{"formula": "MgFeV(P2O7)2", "sg": "No. 1", "xc": "r²SCAN+U", "electron density-of-states effective mass [m0]": 21, "NC (300 K) [per cm³]": 2.4e+21, "E(next same-spin CB) − E(lowest CB) [eV]": 0.03, "energy distance to the bottom of the conduction band of opposite spin [eV]": 1.93, "hole mass [m0]": 20, "DOS effective mass m*_DOS (holes) [m0]": 9.0}
{"formula": "DyHoMgS4", "sg": "Imma", "xc": "r²SCAN", "electron density-of-states effective mass [m0]": 0.45, "NC (300 K) [per cm³]": 7.5e+18, "energy offset of the second conduction band from the first [eV]": 0.42, "hole mass [m0]": 1.2, "DOS effective mass m*_DOS (holes) [m0]": 2.7, "VB effective density of states at 300 K [per cm³]": 1.1e+20}
{"formula": "CaGa4O7", "sg": "No. 31", "xc": "r²SCAN", "electron density-of-states effective mass [m0]": 0.37, "NC (300 K) [per cm³]": 5.7e+18, "energy offset of the second conduction band from the first [eV]": 0.97, "hole mass [m0]": 5.3, "DOS effective mass m*_DOS (holes) [m0]": 8.3, "VB effective density of states at 300 K [per cm³]": 6e+20}
{"formula": "Be(H2PO2)2", "sg": "No. 92", "xc": "r²SCAN+rVV10", "electron density-of-states effective mass [m0]": 3.8, "NC (300 K) [per cm³]": 1.8e+20, "energy offset of the second conduction band from the first [eV]": 0.00, "hole mass [m0]": 3.6, "DOS effective mass m*_DOS (holes) [m0]": 5.8, "VB effective density of states at 300 K [per cm³]": 3.5e+20}
{"formula": "Rb2K3PuO6", "sg": "C2/m", "xc": "r²SCAN", "electron density-of-states effective mass [m0]": 15, "NC (300 K) [per cm³]": 1.4e+21, "E(next same-spin CB) − E(lowest CB) [eV]": 0.00, "energy distance to the bottom of the conduction band of opposite spin [eV]": 0.17, "hole mass [m0]": 9.5, "DOS effective mass m*_DOS (holes) [m0]": 8.3}
{"formula": "LiAgP2", "sg": "No. 9", "xc": "r²SCAN", "electron density-of-states effective mass [m0]": 0.96, "NC (300 K) [per cm³]": 2.4e+19, "energy offset of the second conduction band from the first [eV]": 0.96, "hole mass [m0]": 0.66, "DOS effective mass m*_DOS (holes) [m0]": 1.6, "VB effective density of states at 300 K [per cm³]": 5e+19}
{"formula": "C24H16Cl4I2N4O4Ru2", "sg": "P-1", "xc": "r²SCAN+rVV10", "electron density-of-states effective mass [m0]": 6.2, "NC (300 K) [per cm³]": 3.9e+20, "energy offset of the second conduction band from the first [eV]": 0.01, "hole mass [m0]": 16, "DOS effective mass m*_DOS (holes) [m0]": 12, "VB effective density of states at 300 K [per cm³]": 1e+21}
{"formula": "C11H14N2O5", "sg": "P21", "xc": "r²SCAN+rVV10", "electron density-of-states effective mass [m0]": 5.4, "NC (300 K) [per cm³]": 3.2e+20, "energy offset of the second conduction band from the first [eV]": 0.00, "DOS effective mass m*_DOS (holes) [m0]": 17, "VB effective density of states at 300 K [per cm³]": 1.7e+21, "E(VB) − E(VB−1) [eV]": 0.00}
{"formula": "Rh3InSnS2", "sg": "R-3m", "xc": "r²SCAN", "electron density-of-states effective mass [m0]": 4.7, "NC (300 K) [per cm³]": 2.6e+20, "energy offset of the second conduction band from the first [eV]": 0.25, "hole mass [m0]": 0.29, "DOS effective mass m*_DOS (holes) [m0]": 0.43, "VB effective density of states at 300 K [per cm³]": 7e+18}
{"formula": "Hg2PdPuO6", "sg": "No. 12", "xc": "r²SCAN", "electron density-of-states effective mass [m0]": 8.9, "NC (300 K) [per cm³]": 6.7e+20, "E(next same-spin CB) − E(lowest CB) [eV]": 0.01, "hole mass [m0]": 3.0, "DOS effective mass m*_DOS (holes) [m0]": 8.4, "VB effective density of states at 300 K [per cm³]": 6.1e+20}
{"formula": "La3ScS6", "sg": "R-3", "xc": "r²SCAN+rVV10", "electron density-of-states effective mass [m0]": 6.5, "NC (300 K) [per cm³]": 4.1e+20, "energy offset of the second conduction band from the first [eV]": 0.00, "hole mass [m0]": 3.3, "DOS effective mass m*_DOS (holes) [m0]": 9.7, "VB effective density of states at 300 K [per cm³]": 7.6e+20}
{"formula": "CsPuGeS3", "sg": "P21/m", "xc": "r²SCAN+rVV10", "electron density-of-states effective mass [m0]": 1.4, "NC (300 K) [per cm³]": 4.2e+19, "E(next same-spin CB) − E(lowest CB) [eV]": 0.26, "energy distance to the bottom of the conduction band of opposite spin [eV]": 0.05, "hole mass [m0]": 14, "DOS effective mass m*_DOS (holes) [m0]": 8.9}
{"formula": "NaTlPb2Cl8", "sg": "P2/m", "xc": "r²SCAN+rVV10", "electron density-of-states effective mass [m0]": 3.2, "NC (300 K) [per cm³]": 1.4e+20, "energy offset of the second conduction band from the first [eV]": 2.42, "hole mass [m0]": 1.1, "DOS effective mass m*_DOS (holes) [m0]": 1.4, "VB effective density of states at 300 K [per cm³]": 4e+19}
{"formula": "K5EuMo4O16", "sg": "No. 10", "xc": "r²SCAN", "electron density-of-states effective mass [m0]": 13, "NC (300 K) [per cm³]": 1.1e+21, "E(next same-spin CB) − E(lowest CB) [eV]": 3.43, "energy distance to the bottom of the conduction band of opposite spin [eV]": 3.49, "hole mass [m0]": 9.9, "DOS effective mass m*_DOS (holes) [m0]": 6.1}
{"formula": "Cs3TlCe2Se6", "sg": "No. 12", "xc": "r²SCAN+rVV10", "electron density-of-states effective mass [m0]": 25, "NC (300 K) [per cm³]": 3.1e+21, "energy offset of the second conduction band from the first [eV]": 0.00, "hole mass [m0]": 2.9, "DOS effective mass m*_DOS (holes) [m0]": 4.2, "VB effective density of states at 300 K [per cm³]": 2.2e+20}
{"formula": "HgCrTeO6", "sg": "No. 15", "xc": "r²SCAN", "electron density-of-states effective mass [m0]": 12, "NC (300 K) [per cm³]": 9.9e+20, "E(next same-spin CB) − E(lowest CB) [eV]": 0.00, "hole mass [m0]": 14, "DOS effective mass m*_DOS (holes) [m0]": 9.1, "VB effective density of states at 300 K [per cm³]": 6.9e+20}
{"formula": "SrZrSi3O9", "sg": "No. 188", "xc": "r²SCAN", "electron density-of-states effective mass [m0]": 0.85, "NC (300 K) [per cm³]": 2e+19, "energy offset of the second conduction band from the first [eV]": 0.25, "hole mass [m0]": 3.2, "DOS effective mass m*_DOS (holes) [m0]": 7.2, "VB effective density of states at 300 K [per cm³]": 4.8e+20}
{"formula": "KAg2YF6", "sg": "No. 146", "xc": "r²SCAN", "electron density-of-states effective mass [m0]": 0.59, "NC (300 K) [per cm³]": 1.1e+19, "energy offset of the second conduction band from the first [eV]": 3.25, "hole mass [m0]": 11, "DOS effective mass m*_DOS (holes) [m0]": 23, "VB effective density of states at 300 K [per cm³]": 2.7e+21}
{"formula": "TlAg2RhF6", "sg": "No. 148", "xc": "r²SCAN", "electron density-of-states effective mass [m0]": 1.9, "NC (300 K) [per cm³]": 6.4e+19, "energy offset of the second conduction band from the first [eV]": 0.54, "hole mass [m0]": 3.0, "DOS effective mass m*_DOS (holes) [m0]": 6.3, "VB effective density of states at 300 K [per cm³]": 4e+20}
{"formula": "Na3Sm2TbTe6", "sg": "C2/m", "xc": "r²SCAN+rVV10", "electron density-of-states effective mass [m0]": 1.2, "NC (300 K) [per cm³]": 3.3e+19, "energy offset of the second conduction band from the first [eV]": 0.30, "hole mass [m0]": 0.54, "DOS effective mass m*_DOS (holes) [m0]": 1.1, "VB effective density of states at 300 K [per cm³]": 2.8e+19}
{"formula": "Ba3CaNp2O9", "sg": "No. 12", "xc": "r²SCAN", "electron density-of-states effective mass [m0]": 9.9, "NC (300 K) [per cm³]": 7.8e+20, "E(next same-spin CB) − E(lowest CB) [eV]": 0.02, "hole mass [m0]": 13, "DOS effective mass m*_DOS (holes) [m0]": 10, "VB effective density of states at 300 K [per cm³]": 8.1e+20}
{"formula": "YbI2", "sg": "No. 164", "xc": "r²SCAN+rVV10", "electron density-of-states effective mass [m0]": 1.7, "NC (300 K) [per cm³]": 5.5e+19, "energy offset of the second conduction band from the first [eV]": 1.72, "hole mass [m0]": 39, "DOS effective mass m*_DOS (holes) [m0]": 39, "VB effective density of states at 300 K [per cm³]": 6e+21}
{"formula": "Cs2PuBr6", "sg": "Fm-3m", "xc": "r²SCAN+rVV10", "electron density-of-states effective mass [m0]": 8.6, "NC (300 K) [per cm³]": 6.3e+20, "E(next same-spin CB) − E(lowest CB) [eV]": 0.00, "DOS effective mass m*_DOS (holes) [m0]": 23, "VB effective density of states at 300 K [per cm³]": 2.7e+21, "splitting between the top valence band and the next same-spin band [eV]": 0.09}
{"formula": "C5H6Cl2GaN", "sg": "No. 2", "xc": "r²SCAN+rVV10", "electron density-of-states effective mass [m0]": 5.5, "NC (300 K) [per cm³]": 3.2e+20, "energy offset of the second conduction band from the first [eV]": 0.09, "hole mass [m0]": 8.4, "DOS effective mass m*_DOS (holes) [m0]": 10, "VB effective density of states at 300 K [per cm³]": 8e+20}
{"formula": "LiLa5Si4ON10", "sg": "No. 1", "xc": "r²SCAN", "electron density-of-states effective mass [m0]": 2.8, "NC (300 K) [per cm³]": 1.2e+20, "energy offset of the second conduction band from the first [eV]": 0.39, "hole mass [m0]": 2.1, "DOS effective mass m*_DOS (holes) [m0]": 3.7, "VB effective density of states at 300 K [per cm³]": 1.8e+20}
{"formula": "Cs2Ba2PuO6", "sg": "No. 12", "xc": "r²SCAN", "electron density-of-states effective mass [m0]": 10, "NC (300 K) [per cm³]": 8.5e+20, "E(next same-spin CB) − E(lowest CB) [eV]": 0.00, "energy distance to the bottom of the conduction band of opposite spin [eV]": 0.63, "hole mass [m0]": 22, "DOS effective mass m*_DOS (holes) [m0]": 9.9}
{"formula": "Pb2SeI2", "sg": "No. 166", "xc": "r²SCAN+rVV10", "electron density-of-states effective mass [m0]": 0.34, "NC (300 K) [per cm³]": 5e+18, "energy offset of the second conduction band from the first [eV]": 0.99, "hole mass [m0]": 0.44, "DOS effective mass m*_DOS (holes) [m0]": 0.42, "VB effective density of states at 300 K [per cm³]": 6.9e+18}
{"formula": "Ca4Al6CrO16", "sg": "No. 82", "xc": "r²SCAN", "electron density-of-states effective mass [m0]": 9.2, "NC (300 K) [per cm³]": 7e+20, "energy offset of the second conduction band from the first [eV]": 0.06, "hole mass [m0]": 11, "DOS effective mass m*_DOS (holes) [m0]": 11, "VB effective density of states at 300 K [per cm³]": 8.9e+20}
{"formula": "CsBiMn2Br8", "sg": "No. 155", "xc": "r²SCAN+U+rVV10", "electron density-of-states effective mass [m0]": 7.9, "NC (300 K) [per cm³]": 5.6e+20, "E(next same-spin CB) − E(lowest CB) [eV]": 0.01, "hole mass [m0]": 6.5, "DOS effective mass m*_DOS (holes) [m0]": 9.2, "VB effective density of states at 300 K [per cm³]": 7e+20}
{"formula": "Nd3NS3", "sg": "No. 62", "xc": "r²SCAN", "electron density-of-states effective mass [m0]": 0.61, "NC (300 K) [per cm³]": 1.2e+19, "energy offset of the second conduction band from the first [eV]": 0.31, "hole mass [m0]": 1.6, "DOS effective mass m*_DOS (holes) [m0]": 1.5, "VB effective density of states at 300 K [per cm³]": 4.5e+19}
{"formula": "Rb2SnTe5", "sg": "No. 140", "xc": "r²SCAN+rVV10", "electron density-of-states effective mass [m0]": 0.53, "NC (300 K) [per cm³]": 9.7e+18, "energy offset of the second conduction band from the first [eV]": 0.15, "hole mass [m0]": 0.86, "DOS effective mass m*_DOS (holes) [m0]": 1.1, "VB effective density of states at 300 K [per cm³]": 3e+19}
{"formula": "AmCm3V4O16", "sg": "C222", "xc": "r²SCAN", "electron density-of-states effective mass [m0]": 14, "NC (300 K) [per cm³]": 1.4e+21, "E(next same-spin CB) − E(lowest CB) [eV]": 0.65, "energy distance to the bottom of the conduction band of opposite spin [eV]": 0.71, "hole mass [m0]": 31, "DOS effective mass m*_DOS (holes) [m0]": 8.9}